Calculations on Rb2Ge2O5 (#9) with the Bethe-Salpeter equation (on r2SCAN's bands) yield a total oscillator strength of the first bright excitonic transition of 0.19 per nm³, an energy of the lowest singlet exciton relative to the lowest triplet of 193.9 meV, an oscillator strength of the first bright exciton along its strongest polarization direction of 0.6 per nm³, a S1 exciton binding energy (BSE) of 0.958 eV, an energy separation from S1 to the first bright excitonic state of 3 meV and an energy of the first non-dark singlet exciton relative to the lowest singlet of 3 meV.
Calculations on SrHSeBr (#12) with the Bethe-Salpeter equation (on r2SCAN's bands) yield a total oscillator strength of the first bright excitonic transition of 0.11 per nm³, an energy of the lowest singlet exciton relative to the lowest triplet of 333.0 meV, an oscillator strength of the first bright exciton along its strongest polarization direction of 0.3 per nm³, a S1 exciton binding energy (BSE) of 1.220 eV and an energy separation from S1 to the first bright excitonic state of 413 meV.
With the Bethe-Salpeter equation (on r2SCAN's bands), we obtain for CsNbAs2O8 (#12) a total oscillator strength of the first bright excitonic transition of 0.19 per nm³, an energy of the lowest singlet exciton relative to the lowest triplet of 74.9 meV, an oscillator strength of the first bright exciton along its strongest polarization direction of 0.6 per nm³, a S1 exciton binding energy (BSE) of 1.081 eV and an energy separation from S1 to the first bright excitonic state of 183 meV.
With the Bethe-Salpeter equation (on r2SCAN's bands), we obtain for Ta2O5 (#5) a total oscillator strength of the first bright excitonic transition of 0.64 per nm³, an energy of the lowest singlet exciton relative to the lowest triplet of 53.9 meV, a S1 exciton binding energy (BSE) of 0.567 eV and an energy separation from S1 to the first bright excitonic state of 0.000 meV.
Calculations on ZrCl4 (#29) with the Bethe-Salpeter equation (on r2SCAN's bands) yield a total oscillator strength of the first bright excitonic transition of 0.21 per nm³, an energy of the lowest singlet exciton relative to the lowest triplet of 213.6 meV, an oscillator strength of the first bright exciton along its strongest polarization direction of 0.6 per nm³, a S1 exciton binding energy (BSE) of 1.874 eV and an energy of the first bright exciton relative to the lowest singlet of 658 meV.
With the Bethe-Salpeter equation (on r2SCAN's bands), we obtain for ThBr2Cl2 (#12) a total oscillator strength of the first bright excitonic transition of 0.15 per nm³, an oscillator strength of the first bright exciton along its strongest polarization direction of 0.5 per nm³, a S1 exciton binding energy (BSE) of 1.674 eV and an energy separation from S1 to the first bright excitonic state of 92 meV.
With the Bethe-Salpeter equation (on r2SCAN's bands), we obtain for Al3Co2Na5O10 (#12) a total oscillator strength of the first bright excitonic transition of 0.18 per nm³, an energy of the lowest singlet exciton relative to the lowest triplet of 718.1 meV, an oscillator strength of the first bright exciton along its strongest polarization direction of 0.5 per nm³, a S1 exciton binding energy (BSE) of 2.711 eV, an energy separation from S1 to the first bright excitonic state of 1526 meV and an energy of the first non-dark singlet exciton relative to the lowest singlet of 1176 meV.
Calculations on AgNO2 (Imm2) with the Bethe-Salpeter equation (on r2SCAN's bands) yield a total oscillator strength of the first bright excitonic transition of 1.45 per nm³, an energy of the lowest singlet exciton relative to the lowest triplet of 696.6 meV, an oscillator strength of the first bright exciton along its strongest polarization direction of 4.4 per nm³, a S1 exciton binding energy (BSE) of 1.489 eV and an energy separation from S1 to the first bright excitonic state of 696 meV.